Computed values

Calculations on interstitial C near the interface of SiO2 on 4H-SiC(1-100) (1.1 Å into the amorphous SiO2 from interface 1, bonded to 1 C + 1 O at charge +2, bonded to 1 O + 2 Si at charge -2) with hybrid DFT (HSE06) (remark: one site in one model; includes a wider rearrangement of the stack; the defect moves or rebonds away from this site; this method missed its lab check) yield a (+2/+1) charge transition level above the VBM of 4H-SiC of 1.14 eV, a depth of the +2/+1 charge transition level below the conduction band edge of 4H-SiC of 1.99 eV, an Et − Ev (+2/+1), a-SiO2 of 3.32 eV and a CTL (+2/+1) depth below the a-SiO2 CBM of 4.15 eV.

With harmonic transition-state theory on rev-vdW-DF2, we obtain for the reaction Mo((CH3)3CN)2(N(CH3)2)2* → Mo((CH3)3CN)2(CH3NCH2)(N(CH3)2)* + H* on Mo(110) precovered with 9.1 NH per nm² (1.75 nm² cell) (remark: this method missed its lab check on clean surfaces' barriers; it may split as it lands; the layer rearranges into a higher form than its reference, and a lower one may exist; may be too fast, as any rise to the separated fragments isn't counted) a log10 kf(200 °C) in s⁻¹ of -1.9, a log10 kf(300 °C) in s⁻¹ of -0.6 and a log10 kf(400 °C) in s⁻¹ of 0.4.

Calculations on Co(acac)3 adsorbed on Co/Si-terminated CoSi(100) (acac: acetylacetonate) with rev-vdW-DF2 (remark: this method missed its lab check on binding energies) yield a harmonic-oscillator adsorption free energy at 10 Pa, 200 °C of -0.51 eV, a harmonic-oscillator adsorption free energy at 10 Pa, 300 °C of -0.15 eV and a harmonic-oscillator adsorption free energy at 10 Pa, 400 °C of 0.20 eV.

With HISS, we obtain for a Si dangling bond (backed by two Si and one Ge, a model of the Pb1 centre) near the interface of SiO2/Si0.5Ge0.5(001) strained to Si (1.0 Å deep in Si0.5Ge0.5, measured from interface 1) (remark: one site in one model; the same calculation in HSE06 failed its lab check on Si and SiC) a spacing of the (q/q−1) and (q+1/q) charge transition levels, U_eff = ε(q/q−1) − ε(q+1/q), at q = 0 of 1.11 eV.

With ωB97X-D3(BJ), we obtain for gaseous Fe(CO)(NO)2⁺ (doublet, cation of: carbonyldinitrosyliron) a net Hirshfeld charge on the Fe atom of 0.45 e, a net Hirshfeld charge on coordinated CO of 0.27 e, a least positive Hirshfeld charge on one nitrosyl ligand of 0.13 e, a most positive Hirshfeld charge on one nitrosyl ligand of 0.16 e, a Hirshfeld spin population on the Fe atom of 2.80 and an integrated spin density on the CO ligand (Hirshfeld partitioning) of 0.05.

With DFT (r2SCAN), we obtain for diffusion of the Zr(Ga)-v(Ga) complex in β-gallium oxide (path: the lowest for long-range travel along one line, charge -2) (remark: depends on the cell's size; a rival form or path lies close; not checked against measurements) a lowest eigenvalue of the saddle-point elastic dipole tensor relative to the orientation-averaged ground state (positive for lattice expansion) of -7.1 eV, a ΔP2 (ΔP1 ≤ ΔP2 ≤ ΔP3), principal values of the saddle-point elastic dipole minus the orientation-averaged ground-state dipole, positive = expansive of -1.6 eV and a max. principal value of the migration dipole tensor, transition state minus orientational average of the ground state (> 0 for expansion) of 16.5 eV.

Calculations on the reaction Ni(tmeda)* → Ni(CH3N(CH2)CH2CH2N(CH3)CH3)* + H* on Ni/Si-terminated NiSi(111) (tmeda: tetramethylethylenediamine) with RPBE//rev-vdW-DF2 yield a forward activation barrier from the adsorbed reactant of 1.16 eV.

With r²SCAN with semicore states, we obtain for an O atom (bonded to 2 In, 1 Ga and 1 Zn at 1.89 to 2.33 Å) in amorphous InGaZnO4 (cooled at 270 K/ps) (defect-free, quenched sample 4) (remark: such values missed their lab check; a learned potential made the glass) a ¹⁷O quadrupolar coupling constant C_Q of 3.13 MHz.

With DFT (r2SCAN), we obtain for S solute at the Σ7(321)[-111] STGB of fcc Rh (area per solute atom of 0.81 nm²) (remark: not checked against measurements; a lower, rearranged form isn't counted; the host has moments that may be an artifact) a segregation energy to the free surface, referenced to a substitutional solute in bulk Rh, without solute migration to another surface site after cleavage (negative favours segregation) of -3.49 eV.

With B3LYP-D4/C-PCM with no outer waters, we obtain for [Fe(C3H7NO2)(OH)(H2O)4]²⁺(aq) (octahedral, sextet, ligand bound by 1 carboxyl O, protonated at amine N; ligand, in any protonation state: β-alaninate) a highest harmonic vibrational frequency of 3820 cm⁻¹.

With CCSD(T)//ωB97X-D3(BJ), we obtain for the unimolecular decomposition of SeO3(g) to SeO2(g) and O(g) (remark: not checked against measurements) a BDE at 0 K of 2.06 eV.

With harmonic transition-state theory on r²SCAN+rVV10//rev-vdW-DF2, we obtain for dissociation of adsorbed H2 into 2 adsorbed H atoms on Ir(111) at a F precoverage of 13.6 nm⁻² (supercell area of 1.03 nm²) (remark: the same calculation in rev-vdW-DF2 missed its lab check on clean surfaces' barriers) a log10 kf(200 °C) in s⁻¹ of 9.4, a log10 kf(300 °C) in s⁻¹ of 10.0, a log10 kf(400 °C) in s⁻¹ of 10.4, a common logarithm of the rate constant of the back reaction in s⁻¹ per site, at 300 °C and unit coverages of 10.2 and a log10 of the reactive uptake coefficient at 300 °C, excluding site blocking by the layer of 0.0.

With RPBE//rev-vdW-DF2, we obtain for the reaction cod* → cyclo[CH2CH2CHCHCH2CHCHCH]* + H* on Al/Ir-terminated IrAl(110) (cod: 1,5-cyclooctadiene) a forward activation barrier from the adsorbed reactant of 0.93 eV and an Ea,app (from the gas-phase reactant) of 0.80 eV.

With harmonic transition-state theory on r²SCAN+rVV10//rev-vdW-DF2, we obtain for H atom transfer from adsorbed CHCHCHCHCH to the Si-terminated NiSi2(111) surface, leaving CHCHCCHCH* (remark: the same calculation in rev-vdW-DF2 missed its lab check on barriers) a log10 kf(200 °C) in s⁻¹ of 2.9, a log10 kf(300 °C) in s⁻¹ of 4.7, a log10 kf(400 °C) in s⁻¹ of 6.0 and a common logarithm of the rate constant of the back reaction in s⁻¹ per site, at 300 °C and unit coverages of 1.3.

Calculations on Zn-doped m-ZrO2 (P21/c), 9.38 cat% Zn, with 4.69% compensating O vacancies (zero pressure, one Zr29Zn3O61 SQS) with r²SCAN+rVV10 yield an average effective coordination number of Zn of 5.3, a mean bond distance of Zn to its bonded neighbours of 2.100 Å, an average effective coordination number of Zr of 6.5, a mean bond distance of Zr to its bonded neighbours of 2.131 Å, an average effective coordination number of O of 3.4 and a mean bond distance of O to its bonded neighbours of 2.130 Å.

Calculations on AlMe2Cl adsorbed on α-cristobalite SiO2(101) with 2.4 OSiMe3 and 2.4 OH per nm² (associative (non-dissociative) adsorption at 0.61 nm⁻²) with r²SCAN+rVV10 (remark: distant slab atoms move, so it may depend on the cell's size; one of several forms of this termination) yield a shortest bond from adsorbate Al to surface O of 1.96 Å, a maximum adsorption-induced Al–Cl bond length change of 0.051 Å and a maximum adsorption-induced Al–C bond length change of 0.028 Å.

With HSE06-D3(BJ)//r²SCAN+rVV10, we obtain for the reaction Ru(tmm)(CO)3 → Ru(tmm)(CO)2* + CO (Ru(tmm)(CO)3 = tricarbonyl(trimethylenemethane)ruthenium) at a full inhibitor layer of trichloro(propyl)silane (bound by Si(nPr)Cl3 + H* → SiC3H7Cl2* + HCl; 2.6 per nm²), less one molecule per cell, on a-Si3N4 slab terminated by NH2 (4.3 nm⁻²) and NH (4.3 nm⁻²) (surface cell area 1.16 nm²) (remark: not checked against measurements; its edge-sharing tetrahedra may be unusually reactive; one patch of a glass that a learned potential made; the slab has a lower form) a reaction energy before product desorption, relative to the separated reactants of 1.29 eV and a ΔEr for non-interacting reactants going to non-interacting products of 1.43 eV.

With DD-PBE0 on HSE06 geometries, we obtain for the silver-hydrogen pair (Ag(Si)–H(i)) in diamond cubic silicon (charge -1, spin 1/2, about Cs symmetry, nucleus: H with 1 Si at 1.55 Å and 1 Ag at 1.76 Å, part of the defect, 2.92 Å from the atom with the most spin) (remark: not fully relaxed) a ¹H isotropic hyperfine coupling constant of -1.26 MHz, a ¹H anisotropic hyperfine constant b (A∥ = a + 2b) of -1.39 MHz and an integrated spin magnetization in the atom's Voronoi volume of 0.022 electrons.

With PBE0-D3(BJ)//ωB97X-D3(BJ), we obtain for the protolytic cleavage of a ligand from Zn(C2H5)2 by CH3CH(CH3)OH yielding Zn(CH3CH(CH3)O)(C2H5) and C2H6 in the gas phase a 298 K reaction enthalpy of -75.0 kJ mol⁻¹.

With CCSD(T)//ωB97X-D3(BJ), we obtain for the gas-phase dissociative electron attachment e⁻ + CH2SH → H2CS + H⁻ (parent molecule: sulfanylmethyl radical) (remark: not checked against measurements) a thermodynamic threshold energy at 0 K of 1.09 eV.

Calculations on gaseous Ti(nPr)(NMe2)3 with PBE0-D3(BJ) yield a Ti-C bond length (central atom to ligand) of 2.118 Å, a Ti-N bond length (central atom to ligand) of 1.889 Å, a partial charge on the central Ti from IAO population analysis of 1.31 e and a Bader partial charge on the Ti centre of 2.05 e.

Calculations on Li2CdGe (Fm-3m, No. 225) (geometry optimized at the r²SCAN level) with LAK (remark: the lattice has imaginary phonons at 295 K in one or more functionals) yield a Fermi velocity averaged over the Fermi surface of 9.84 ×10⁵ m/s.

Calculations on the reaction NH* → H* + N* on Si-terminated tetragonal WSi2(112) with harmonic transition-state theory on r²SCAN+rVV10//rev-vdW-DF2 (remark: the same calculation in rev-vdW-DF2 missed its lab check on barriers; the surface itself rearranges) yield a log10 kf(200 °C) in s⁻¹ of 0.5, a log10 kf(300 °C) in s⁻¹ of 2.8, a log10 kf(400 °C) in s⁻¹ of 4.4 and a common logarithm of the rate constant of the back reaction in s⁻¹ per site, at 300 °C and unit coverages of 0.3.

Calculations on As on Al's site in alpha-Al2O3 (R-3c) (charge -3, spin 1/2, about C1 symmetry, nucleus: O with 4 Al at 1.83 to 2.00 Å, 2.89 Å from the atom with the most spin) with hybrid DFT (HSE06) (remark: this charge is never the stable one) yield a ¹⁷O HFC principal value Aii (lowest in magnitude) of -59.1 MHz, an intermediate-magnitude principal value of the ¹⁷O hyperfine tensor of -59.2 MHz, a largest-magnitude principal value of the ¹⁷O hyperfine tensor of -77.8 MHz and a core-polarisation term of the isotropic ¹⁷O HFCC of 3.82 MHz.